{"compound": "Rb2CaCd2O4", "space_group": "C2/m", "method": "r2SCAN", "softest optical mode frequency at q = 0 (negative if unstable) [1/cm]": 68.87, "average ε∞": 3.594, "orientationally averaged refractive index in the long-wavelength limit": 1.896}
{"compound": "BaPd2Al3", "space_group": "P6/mmm", "method": "PET-OMAD-S (machine-learned potential)", "softest optical mode frequency at q = 0 (negative if unstable) [1/cm]": 91.61}
{"compound": "hexagonal Al-Ni-Cu compound AlNi2Cu3", "space_group": "P6/mmm, no. 191", "method": "PBEsol", "softest optical mode frequency at q = 0 (negative if unstable) [1/cm]": -105.9}
{"compound": "orthorhombic In3Al2P4Sb", "space_group": "Imm2, no. 44", "system": "-0.8% uniaxial strain along [100]", "method": "HSE06", "softest optical mode frequency at q = 0 (negative if unstable) [1/cm]": 46.79}
{"compound": "trigonal SrRhO6I", "space_group": "P312, no. 149", "method": "HSE06", "softest optical mode frequency at q = 0 (negative if unstable) [1/cm]": 125.3}
{"compound": "orthorhombic calcium magnesium oxide (Ca3MgO4)", "space_group": "Cmmm, no. 65", "system": "+1.6% uniaxial strain along [001]", "method": "r2SCAN+D3(BJ)", "softest optical mode frequency at q = 0 (negative if unstable) [1/cm]": 121.5, "average ε∞": 3.479, "orientationally averaged refractive index in the long-wavelength limit": 1.865}
{"compound": "trigonal GaAl5SbAs5", "space_group": "P3m1, no. 156", "method": "HSE06", "softest optical mode frequency at q = 0 (negative if unstable) [1/cm]": 40.66}
{"compound": "orthorhombic copper sulfide (Cu2S3)", "space_group": "Fdd2, no. 43", "method": "PBEsol", "softest optical mode frequency at q = 0 (negative if unstable) [1/cm]": 56.67}
{"compound": "rhombohedral sodium rhodium selenide (NaRhSe2)", "space_group": "R3m, no. 160", "method": "PET-OMat-S (machine-learned potential)", "softest optical mode frequency at q = 0 (negative if unstable) [1/cm]": 103.7, "average lattice thermal conductivity at 300 K [W/mK]": 4.257, "phonon thermal conductivity perpendicular to the c-axis at 300 K [W/mK]": 5.640, "c-axis component of the lattice thermal conductivity tensor at 300 K [W/mK]": 1.491, "κl,avg (300 K, no isotope scattering) [W/mK]": 4.301}
{"compound": "Ir3ZnGa2", "space_group": "P4/mmm", "method": "HSE06", "softest optical mode frequency at q = 0 (negative if unstable) [1/cm]": 74.14}
{"compound": "hexagonal titanium cobalt germanide (TiCoGe)", "space_group": "P6_3/mmc, no. 194", "system": "on the lattice of MnCoGe", "method": "HSE06", "remark": "doubtful", "softest optical mode frequency at q = 0 (negative if unstable) [1/cm]": -138.3}
{"compound": "orthorhombic cadmium aluminum oxide (Cd2Al2O5)", "space_group": "Ima2, no. 46", "method": "r2SCAN+D3(BJ)", "softest optical mode frequency at q = 0 (negative if unstable) [1/cm]": -83.04, "average ε∞": 3.850, "orientationally averaged refractive index in the long-wavelength limit": 1.962}
{"compound": "cubic thallium vanadium selenide (Tl3VSe4)", "space_group": "I-43m, no. 217", "system": "+3% biaxial strain in the (111) plane", "method": "r2SCAN", "softest optical mode frequency at q = 0 (negative if unstable) [1/cm]": 27.65, "average ε∞": 7.899, "orientationally averaged refractive index in the long-wavelength limit": 2.810}
{"compound": "1T-tantalum ditelluride", "space_group": "P-3m1, no. 164", "method": "r2SCAN+D3(BJ)", "softest optical mode frequency at q = 0 (negative if unstable) [1/cm]": 116.1}
{"compound": "18R-ZnS", "space_group": "R3m", "method": "PBEsol", "softest optical mode frequency at q = 0 (negative if unstable) [1/cm]": 42.23, "average ε∞": 6.074, "orientationally averaged refractive index in the long-wavelength limit": 2.465, "extraordinary minus ordinary refractive index": 0.008, "experiment": "ZnS (phase not stated): electronic permittivity 5; ZnS (wurtzite, P63mc): size of the birefringence 0.02; ZnS (zincblende, F-43m): refractive index 2.25 (at 10600 nm)"}
{"compound": "orthorhombic InAl2PAs2", "space_group": "Immm, no. 71", "method": "HSE06", "softest optical mode frequency at q = 0 (negative if unstable) [1/cm]": 83.87}
{"compound": "cubic zirconium palladium germanide (ZrPdGe)", "space_group": "F-43m, no. 216", "system": "on the lattice of TiPdGe", "method": "PBEsol", "softest optical mode frequency at q = 0 (negative if unstable) [1/cm]": 228.4, "extraordinary minus ordinary refractive index": 0.000}
{"compound": "ZrSi2-type hafnium disilicide", "system": "+0.5% biaxial strain in the (010) plane", "method": "PET-OMat-S (machine-learned potential)", "softest optical mode frequency at q = 0 (negative if unstable) [1/cm]": 102.4}
{"compound": "monoclinic cesium sodium hydride (Cs2Na3H5)", "space_group": "C2/m, no. 12", "method": "r2SCAN", "softest optical mode frequency at q = 0 (negative if unstable) [1/cm]": 47.70, "average ε∞": 3.024, "orientationally averaged refractive index in the long-wavelength limit": 1.739}
{"compound": "monoclinic magnesium cadmium sulfide (Mg5CdS6)", "space_group": "C2/m, no. 12", "method": "PBEsol", "softest optical mode frequency at q = 0 (negative if unstable) [1/cm]": 99.56, "average lattice thermal conductivity at 300 K [W/mK]": 4.702, "κl,avg (300 K, no isotope scattering) [W/mK]": 4.758}
{"compound": "tetragonal Ti-Nb-Zn compound TiNbZn2", "space_group": "P4/mmm, no. 123", "system": "-2% uniaxial strain along [100]", "method": "r2SCAN", "softest optical mode frequency at q = 0 (negative if unstable) [1/cm]": 153.9}
{"compound": "V2GaC MAX phase", "system": "+2.4% uniaxial strain along [11-20]", "method": "PET-OMat-S (machine-learned potential)", "softest optical mode frequency at q = 0 (negative if unstable) [1/cm]": 100.5}
{"compound": "tetragonal Au-Cd compound AuCd4", "space_group": "I4/mmm, no. 139", "method": "PBEsol", "softest optical mode frequency at q = 0 (negative if unstable) [1/cm]": 54.46}
{"compound": "NaAlVO4", "space_group": "I-4", "method": "PBEsol", "softest optical mode frequency at q = 0 (negative if unstable) [1/cm]": 122.6}
{"compound": "tetragonal SnGeS4", "space_group": "I-4, no. 82", "method": "LDA", "remark": "doubtful: it relaxed to a cell whose proportions differ from the given one's by over 8%", "softest optical mode frequency at q = 0 (negative if unstable) [1/cm]": 82.04}
{"compound": "cubic W-Al compound WAl3", "space_group": "Pm-3m, no. 221", "method": "vdW-DF3-opt2", "softest optical mode frequency at q = 0 (negative if unstable) [1/cm]": 179.9}
{"compound": "orthorhombic InAl3P2SbAs", "space_group": "Amm2, no. 38", "method": "GFN1-xTB (tight binding)", "softest optical mode frequency at q = 0 (negative if unstable) [1/cm]": -74.31}
{"compound": "tetragonal Ga-Pb compound Ga4Pb", "space_group": "I4/m, no. 87", "system": "on the lattice of Al4Pb", "method": "PET-OMat-S (machine-learned potential)", "softest optical mode frequency at q = 0 (negative if unstable) [1/cm]": 49.73}
{"compound": "PdAuPtSn2", "space_group": "P3m1", "method": "PET-OMat-S (machine-learned potential)", "softest optical mode frequency at q = 0 (negative if unstable) [1/cm]": 45.77}
{"compound": "tetragonal barium lanthanum copper germanide (BaLaCu2Ge2)", "space_group": "P4mm, no. 99", "method": "HSE06", "softest optical mode frequency at q = 0 (negative if unstable) [1/cm]": 67.12}
{"compound": "trigonal Ga2AlBP4", "space_group": "P3m1, no. 156", "system": "+1.5% biaxial strain in the (10-10) plane", "method": "r2SCAN", "softest optical mode frequency at q = 0 (negative if unstable) [1/cm]": 75.42}
{"compound": "WTa2Pt", "space_group": "P4/mmm", "method": "PBEsol", "softest optical mode frequency at q = 0 (negative if unstable) [1/cm]": 45.89}